Zn2SnO4 (P4122) with Mo replacing 6.25% of the Zn atoms, i.e. 1.5×10²¹ Mo atoms per cm³, neutral impurity under periodic boundary conditions, site surrounded by 6 O, cell held at the undoped r2SCAN lattice, without spin-orbit coupling / TASK on r²SCAN geometries (remark: not checked against measurements) / calculated Eg (undoped host) 2.892 eV
manganese-doped 2H-WSe2 (P63/mmc) at a doping level of 6.7×10²⁰ atoms/cm³ (4.17% W-site substitution), bulk layered, fixed cell of the undoped crystal (r2SCAN+rVV10), periodic neutral dopants, C2v site, SOC excluded / TASK on r²SCAN+rVV10 geometries (remark: not checked against measurements) / calculated Eg (undoped host) 1.395 eV